Simulation summary

reaction AlH3(N(CH3)3)* → AlH3* + N(CH3)3* on Ru(0001) precovered with 13.8 Al per nm², 1.02 nm² cell | harmonic transition-state theory on RPBE//rev-vdW-DF2 (remark: an adsorbed state may be short-lived; the surface itself rearranges; no saddle, as the path falls straight to the products; may be too fast, as any rise to the separated fragments isn't counted) | log₁₀ of the forward rate constant kf (s⁻¹) at 200 °C 10.5 | log₁₀ of the forward rate constant kf (s⁻¹) at 300 °C 10.8 | log₁₀ of the forward rate constant kf (s⁻¹) at 400 °C 11.0
elementary step *H2O + *O → 2 *OH over Mo(110) | harmonic transition-state theory on r²SCAN+rVV10//rev-vdW-DF2 (remark: the same calculation in rev-vdW-DF2 missed its lab check on barriers; a lower minimum lies just before the saddle) | log10 k_fwd (s⁻¹ per site, unit coverages) at 200 °C 10.6 | log10 k_fwd (s⁻¹ per site, unit coverages) at 300 °C 10.8 | log10 k_fwd (s⁻¹ per site, unit coverages) at 400 °C 10.9
the reaction C2H4* → CH2CH* + H* on Rh(211) | harmonic transition-state theory on rev-vdW-DF2 (remark: this method missed its lab check on barriers) | log₁₀ of the forward rate constant kf (s⁻¹) at 200 °C 9.3 | log₁₀ of the forward rate constant kf (s⁻¹) at 300 °C 9.9 | log₁₀ of the forward rate constant kf (s⁻¹) at 400 °C 10.3 | common logarithm of the rate constant of the back reaction in s⁻¹ per site, at 300 °C and unit coverages 8.9 | log10 of the reactive sticking coefficient at 300 °C 0.0
surface reaction CH3CH2CH(ads) → CH3CH2C(ads) + H(ads) on C49-TiSi2(021) with Si termination (lattice parameters a < c < b) | harmonic transition-state theory on optB88-vdW//rev-vdW-DF2 (remark: the same calculation in rev-vdW-DF2 missed its lab check on barriers) | log₁₀ of the forward rate constant kf (s⁻¹) at 200 °C 6.6 | log₁₀ of the forward rate constant kf (s⁻¹) at 300 °C 7.7 | log₁₀ of the forward rate constant kf (s⁻¹) at 400 °C 8.5 | common logarithm of the rate constant of the back reaction in s⁻¹ per site, at 300 °C and unit coverages 4.5